First-principles data

Crystal, System, Theory, Remark, Result
a Ge dangling bond (backed by three Ge) near the interface of HfO2 on Ge(001), "0.7 Å into the Ge from interface 2, the lower (001) face of Ge against HfO2, total charge +1, reaction: Ge-H + H in a bond of the channel → bare Ge + H2", HISS + transition-state theory with a kT/h prefactor, "one path at one site in one model; an end point may not be fully relaxed; may include a change elsewhere in the stack; more than one step, with one saddle converged; the reactants have a lower arrangement; not checked against measurements", "order of magnitude, log10(k/s⁻¹), of the forward rate with zero-point vibrational energy correction at 125 °C 2.2; order of magnitude, log10(k/s⁻¹), of the forward rate with zero-point vibrational energy correction at 400 °C 6.8"
the gas-phase reaction SiH3(OtBu) → SiH3(OH) + Me2C=CH2, -, transition-state theory on ωB97M-V//PBE0-D3(BJ), not checked against measurements, base-10 logarithm of the high-pressure limiting rate constant (in s⁻¹) at 200 °C -12.0; base-10 logarithm of the high-pressure limiting rate constant (in s⁻¹) at 300 °C -7.5; base-10 logarithm of the high-pressure limiting rate constant (in s⁻¹) at 400 °C -4.4